At the DFT-HSE06 level, TiNb$_2$TaCo$_4$Si$_4$ [Pmm2, #25] shows a density of states within about 0.4 eV of the Fermi energy of 0.493 states/eV per atom.

According to RS-DDH, a neutral hydrogen vacancy (site 1 of 2) in LiH$_3$O$_2$ [C2/m, #12] (48-atom supercell) (remark: doubtful) has a calculated max. energy gap near E$_F$ of 5.699 eV.

At the SevenNet-l3i5 (machine-learned potential) level, a neutral arsenic vacancy in Y$_6$As$_2$PS$_3$ [P-1, #2] (relative to the pure elements, supercell of 36 atoms) shows a defect formation energy of 3.7 eV.

At the v2-sregTM level, PdAl [P213] shows a density of states within about 0.4 eV of the Fermi energy of 0.271 states/eV per atom.

At the r²SCAN+rVV10 level, Sb substituting for W in WMo2Se2Te4 [P-6m2] (1 in 4) shows a unit-cell edge length a of 3.521 Å, a lattice constant c of 21.32 Å, an average nearest-neighbor distance at the 6-coordinate dopant site of 2.717 Å and a ΔV/V (per-atom volumes) of 3.094 %.

According to WC, a neutral yttrium vacancy in Y$_3$Fe$_4$Si$_4$ [I-43m, #217] (33-atom supercell) has a density of states within about 0.4 eV of the Fermi energy of 0.932 states/eV per atom.

At the DFT-r2SCAN level, GaAl3N3Sb [P3m1] shows a calculated E$_{gap}$ of 0.0 eV.

At the DFT (LDA) level, the (110) surface of Mn2CoSb [F-43m] (4.2 Å film) shows a workfunction of 4.2 eV.

According to DFT-PBEsol, AgAl [P4/nmm, #129] has a density of states within about 0.2 eV of the Fermi energy of 0.349 states/eV per atom.

According to r²SCAN+SOC, ScIrRh6 [Fm-3m] has a density of states within about 0.4 eV of the Fermi energy of 0.873 states/eV per atom.

According to r²SCAN+SOC, the (001) surface of BiGaO3 [Pcca] (9.9 Å film) (remark: doubtful: it includes the strain energy of another functional's geometry) has an E$_{surf}$ of 1.4 J m⁻².

According to DFT-PBEsol, the HfW$_3$C$_4$(010) surface [C2/m, #12] (4.7 Å thick film) has a density of states within about 0.2 eV of the Fermi energy of 0.584 states/eV per atom.

According to DFT-HSE06, the BaBF$_5$(100) surface [Pmn2$_1$, #31] (7.4 Å thick film) has an ionization potential (IP) of 9.5 eV.

According to r²SCAN+D3(BJ)+SOC, the (001) surface of IrRh8 [I4/mmm] (3.8 Å film) has a density of states within about 0.2 eV of the Fermi energy of 2.041 states/eV per atom.

At the PBEsol+DMFT level, the RhPd$_5$(110) surface [P4/mmm, #123] (3.9 Å thick film) shows a highest long-lived on-site d-electron moment in the paramagnetic (PM) phase of 0.577 μB, a max. instantaneous d moment of 1.384 μB and a m*/m$_{band}$ of 1.440.

At the TM level, copper substituting for magnesium in MgZn$_2$Se$_3$ [I-4m2, #119] (20% Cu doping) shows a calculated max. energy gap near E$_F$ of 1.548 eV and a calculated HOMO-LUMO gap of 0.000 eV.

According to BEEF-vdW, a neutral Pt vacancy (site 1 of 2) in MoVPt2Se8 [P2] (24-atom cell) has a total spin moment per cell of 0.001 μB and a maximum local spin moment of 0.001 μB.

According to HSEsol, the yttrium fluoroselenide(101) surface [P4/nmm, #129] (10.1 Å thick film) has a calculated lowest direct bandgap of 2.567 eV.

At the DFT-PBEsol level, a neutral Y interstitial in Y3PtAl3Si2 [P-62m] (27-atom cell, from the pure elements) shows a defect formation energy of 5.8 eV.

At the DFT-HSE06 level, the CoNiSi(110) surface [Pnma, #62] (5.9 Å thick film) shows a density of states within about 0.2 eV of the Fermi energy of 0.226 states/eV per atom, a spin polarization P close to the Fermi level of 6.03 % and a maximum local spin moment of 1.898 μB.

According to DFT-PBEsol, the Ti$_3$Ru$_4$Al(100) surface [I4/mmm, #139] (8.6 Å thick film) has an E$_{surf}$ of 2.8 J m⁻².

At the DFT-HSE06 level, the ZrCoSi(001) surface [Pnma, #62] (7.0 Å thick film) shows a workfunction of 3.2 eV.

At the DFT-HSE06 level, neutral antisite bismuth on the tellurium sublattice (3-fold site) in a sheet of Bi$_2$Sb$_2$Se$_3$Te$_3$ (20-atom supercell) shows a total spin moment per cell of 1 μB and a maximum local spin moment of 0.227 μB.

According to DFT-HSE06, the Y$_3$Au$_2$Ga(110) surface [P4/mmm, #123] (5.0 Å thick film) has a density of states within about 0.2 eV of the Fermi energy of 1.020 states/eV per atom.